Simulation summary

| Compound | Space group | Case | Functional | Remark | Result |
|---|---|---|---|---|---|
| C2H4/hydroxylated wz-ZnO(0001) with a bridging OH coverage of 5.6 nm⁻² | - | non-dissociative adsorption, θ = 0.92 nm⁻² | ωB97M-V//r2SCAN+rVV10 | not checked against measurements; the slab has an unscreened polarization field; a bond of the surface opens | adsorption energy (negative if bound) -0.51 eV |
| baddeleyite (O2Zr) | - | Zr-site Os, charge +3, spin 1/2, about C1 symmetry, nucleus: Zr with 7 O at 2.04 to 2.30 Å, 3.48 Å from the atom with the most spin | HSE06 | hardly checked against measurements for such a metal; the isotropic part lacks core polarization | axial ⁹¹Zr hyperfine coupling b (A∥ = a + 2b) -2.06 MHz |
| gas-phase dissociative ionization e⁻ + SbCl2(OSiMe3) → SbCl2⁺ + OSiMe3 + 2 e⁻ | - | - | PBE0-D3(BJ)//ωB97X-D3(BJ) | not checked against measurements | thermochemical threshold energy at 0 K 12.05 eV |
| Ti | P63/mmc, No. 194 | isolated 1.86 nm thick (0001) slab, 8 atomic layers thick, [11-20] transport direction, T = 300 K | PBEsol on rescaled r2SCAN geometries | not checked against measurements; functionals differ widely on its moments | ballistic conductance per width 19.9 G₀/nm; ballistic conductance per cross-sectional area 0.842 ×10¹⁵ S/m²; ratio to the bulk's ballistic conductance per area 1.29; ratio to the bulk's conductivity (at the same constant relaxation time) 1.03; share of the ballistic conductance in the majority spin channel 50 % |
| CSi | F-43m, No. 216 | S_C substitutional defect at a 30° Shockley partial with Si core, Burgers vector 1/6⟨112⟩, line along ⟨110⟩, glide plane (111), core structure: glide set, with its core atoms paired along the line, one defect per 12.3 Å of line | dielectric-dependent r2SCAN hybrid on r2SCAN geometries | the same calculation in r2SCAN missed its lab check in Si | binding energy to the dislocation (positive if they attract, charge +2) 0.82 eV |
| AlN | P63mc, No. 186 | Al-site Na at an a+c mixed threading dislocation (TMD), slip vector 1/3⟨11-23⟩, slip plane (1-100), line sense [0001], minimum-energy core found, single defect in a cell 10.0 Å long along the line | HSE06 on r2SCAN geometries | the same calculation in r2SCAN missed its lab check in Si; may not be converged with the cell's size | binding energy to the dislocation (positive if they attract, Fermi level 1.35 eV above the valence band) 4.76 eV; binding energy to the dislocation (positive if they attract, Fermi level 4.15 eV above the valence band) 2.85 eV |
| F2 on α-cristobalite SiO2(101) with 4.9 F/nm² | - | non-dissociative adsorption, θ = 0.61 nm⁻² | HSE06-D3//r2SCAN+rVV10 | not checked against measurements | adsorption energy (negative if bound) -0.07 eV |
| diamond(111), with one H on each top C atom | - | etch step (*C)3CH + NF2(g) → (*C)3C• + NHF2(g) (NF2• taking H), 0.88 nm² cell | RPBE//r2SCAN+rVV10 | r2SCAN+rVV10 missed its lab check on barriers; semilocal DFT tends to lower or remove radicals' barriers | transition-state energy (relative to the separated reactants) 1.10 eV; reverse barrier (from the adsorbed products) 0.12 eV |
| MoCp2Cl2 adsorbed on Mo(110) precovered with 9.1 O per nm² | - | 1.75 nm² cell | optB88-vdW//rev-vdW-DF2 | the same calculation in rev-vdW-DF2 missed its lab check on clean surfaces; an adsorbed state may be short-lived; it may split as it lands; it binds differently on the clean surface | change in adsorption energy from the clean surface (positive if weaker) 0.46 eV |
| zinc-blende InP | F-43m | Cd on In's site next to O on P's site, charge 0, atom: P with 3 In at 2.53 to 2.56 Å and 1 Cd at 2.54 Å, 2.5 Å from the defect | HSE06 ΔSCF on r2SCAN geometries | such values missed their lab check, which had only other elements; HSE06 may give another structure; one k-point can split like atoms by about 0.3 eV | core-level P 2p binding-energy shift (relative to the perfect crystal) -0.24 eV |
| dissociation of adsorbed SiHCl3 into adsorbed SiHCl2 and Cl on O-covered, Si-terminated tetragonal MoSi2(112) (12.1 O nm⁻²) | - | A = 1.24 nm² | harmonic transition-state theory on r2SCAN+rVV10//rev-vdW-DF2 | the same calculation in rev-vdW-DF2 missed its lab check on clean surfaces' barriers; the surface itself rearranges; the layer has a lower arrangement that the search missed; may include a further rebuilding of the surface; the barrier may be too low, as DFT didn't follow the whole path | log10 of the forward rate constant in s⁻¹ (200 °C) -1.8; log10 of the forward rate constant in s⁻¹ (300 °C) 0.7; log10 of the forward rate constant in s⁻¹ (400 °C) 2.5; log10 of the backward rate constant in s⁻¹ (300 °C, per site at unit coverages) 0.8 |
| bixbyite In2O3 | Ia-3 | As on O's site | HSE06 | the carriers may be the host's own; a charge may not be stable; a further charge may be stable; not checked against measurements | highest stable charge 7 e |
| t-phase Hf0.5Zr0.5O2 (P42/nmc) with 6.25% Mg (cation-site basis) and 3.12% compensating O vacancies (O-site basis) | - | in-plane cell vectors of the polar phase's (111) plane scaled by +2% biaxial strain, own orientation of lowest energy, one special quasi-random Hf15Zr15Mg2O62 cell | PBEsol | the same calculation in r2SCAN+rVV10 missed its lab check; the tetragonal cell is distorted, and is tetragonal only on average | energy relative to the polar Pca21 film -12.1 meV per formula unit |
| cubic AsB | F-43m, No. 216 | C-As pair (C_{As}–As_{B}), charge -1, C3v symmetry, local vibrational mode: the 3rd highest of 4, in a phonon gap | r²SCAN | its lab check passed, but had no case like this; the cell may be too small; may depend on the cell's size and k-points | isotope shift of the harmonic wavenumber (¹³C in place of ¹²C at the defect's C) -11.6 cm-1 |
| amorphous In-Ga-Zn-O (In:Ga:Zn = 2:1:3) | - | Zn atom (bonded to 4 O; 2.55 Å from the defect) (the lower in coupling of 2 such) at interstitial H (charge -1; as a hydroxyl; nearest metals Zn at 2.6 Å, Zn at 2.6 Å, In at 2.6 Å, In at 2.8 Å and In at 2.8 Å) | LAK on r2SCAN geometries | such values missed their lab check; a learned potential made the glass; it may ionize in a larger cell; metals trap two of the electrons, and in HSE06 such forms are almost never as stable as charge +1; includes a lasting rearrangement of the glass; the sign means little, as η is near 1 | quadrupole coupling C_Q of ⁶⁷Zn -13.4 MHz |
| a-Ga-Zn-O (cation ratio Ga:Zn = 1:2) | - | Zn atom (neighbours O at 1.91, 1.97, 2.00 and 2.13 Å; nearest metal Zn at 2.86 Å; 3.69 Å from the defect) at an O vacancy (charge +2; the missing O was bonded to 1 Ga and 3 Zn; nearest metals Zn at 2.3 Å, Zn at 2.8 Å, Zn at 3.3 Å, Zn at 3.3 Å and Zn at 3.6 Å) | r²SCAN | not checked against measurements; a learned potential made the glass; includes a lasting rearrangement of the glass; without the cell's charged background, about 0.2 eV higher per unit of positive charge; with the core hole its sign may differ | initial-state Zn 1s binding-energy shift (relative to its element's mean in the defect-free film) -0.53 eV; initial-state Zn 1s binding-energy shift (relative to the same atom without the defect) -0.87 eV |